DFT results

Compound, Space group, Functional, Remark, Formation energy referenced to the Cmc21 phases of Cu₂TeS and Cu₂SeS [meV atom⁻¹]
Cu8TeSe3S4, P1, WC, doubtful: it includes the strain energy of another functional's geometry, 1.179